DFT results

Formula & Symmetry & Case & Method & Remark & Energy relative to the parallel start [meV per Co atom] \\
\hline
CoIr₂W & I4/mmm, #139 & up-up-down-down magnetic structure & MS1 & doubtful & 60.08 \\
H2CoO2 & - & sheet, spins 120° order & GGA-PBEsol & doubtful & 56.64 \\
CoCu3 & Cmcm & spins up-up-down-down & HSE06 hybrid DFT & doubtful: the result may owe much to the strain of another method's geometry & -17.51 \\
defect chalcopyrite CoGa₂S₄ & - & up-up-down spin configuration & PBE0 & doubtful: the k-mesh, or the interpolation on it, may be too coarse & 0.948 \\